Simulation summary

| Compound | Symmetry | Case | Theory | Remark | Surface energy [J/m²] |
|---|---|---|---|---|---|
| MgCa2O3 | P-3m1 | (11-20) facet, 9.7 Å thick film | GGA-PBEsol | - | 1.5 |
| AgGaO2 | Pna21 | (100) surface, 10.9 Å film | SevenNet-0 (machine-learned potential) | - | 0.7 |
| Zr4IrGa | I422 | (100) surface, 6.6 Å film | r²SCAN | - | 2.0 |
| Co2PrB2 | I4/mmm | (1 0 1) facet, 9.9 Å thick film | PET-OMat-S (machine-learned potential) | - | 2.1 |
| AlWTaTi | P4mm | (1 1 0) facet, 11.5 Å thick film | PET-OMAD-S (machine-learned potential) | - | 2.4 |
| Ni6Sc2Si | C2/m | (1 0 0) facet, 8.3 Å thick film | HSE | doubtful: it includes the strain energy of another functional's geometry | 2.0 |
| SnLa4Se3 | I4/mmm | (1 0 0) facet, 6.1 Å thick film | HISS | doubtful: it includes the strain energy of another functional's geometry | 0.6 |
| Ga3In2P4As | Cm | (0 1 0) facet, 6.0 Å thick film | GGA-PBEsol | - | 0.8 |
| PdW4Ta5 | P4/mmm | (1 0 1) facet, 12.7 Å thick film | GGA-PBEsol | - | 3.4 |
| LaRhSn2 | Cmcm | (100) surface, 9.0 Å film | r²SCAN | - | 1.1 |
| Zn2Mg3Sr4 | C2/m | (1 1 0) facet, 12.8 Å thick film | GGA-PBEsol | - | 0.7 |
| Ti4C2AsP | P-6m2 | (11-20) facet, 7.8 Å thick film | DFT-LDA | doubtful: it includes the strain energy of another functional's geometry | 2.5 |